[BEEF-vdW] Sc3Rh2Ag (P4/mmm) (remark: doubtful): density of states within about 0.2 eV of the Fermi level = 0.580 states/eV per atom
[PBEsol] monoclinic TaSn2S6 (No. 12): density of states within about 0.2 eV of the Fermi level = 0.185 states/eV per atom
[LDA] (110) tetragonal Ag5Al2 surface (No. 139), 4.3 Å thick film (remark: doubtful): density of states within about 0.2 eV of the Fermi level = 0.504 states/eV per atom
[HSE06] (10-10) rhombohedral YNi2CuGa4 surface (No. 166), 5.8 Å thick film: density of states within about 0.2 eV of the Fermi level = 0.288 states/eV per atom
[LDA] BaSr2Pd2 (Cmc21), (100) surface, 8.9 Å film: density of states within about 0.2 eV of the Fermi level = 0.431 states/eV per atom
[PBEsol] cubic TiW3 (No. 225): density of states within about 0.2 eV of the Fermi level = 0.773 states/eV per atom, mean Fermi velocity = 5.909 10⁵ m/s
[PBEsol] tetragonal V2In (No. 139): density of states within about 0.2 eV of the Fermi level = 0.705 states/eV per atom, mean Fermi velocity = 3.465 10⁵ m/s
[HSE06] Pt4In (I4/m), (100) surface, 6.3 Å film (remark: doubtful): density of states within about 0.2 eV of the Fermi level = 0.616 states/eV per atom
[WC] (100) orthorhombic TiAl2 surface (No. 59), 7.7 Å thick film: density of states within about 0.2 eV of the Fermi level = 0.902 states/eV per atom
[r2SCAN+SOC] (010) orthorhombic SrZn2Al5 surface (No. 71), 14.6 Å thick film: density of states within about 0.2 eV of the Fermi level = 0.352 states/eV per atom
[vdW-DF-cx] (100) tetragonal RuRh2Pt surface (No. 119), 9.5 Å thick film (remark: doubtful): density of states within about 0.2 eV of the Fermi level = 1.500 states/eV per atom
[LDA] NiB4 (R-3m), (11-20) surface, 10.1 Å film: density of states within about 0.2 eV of the Fermi level = 0.231 states/eV per atom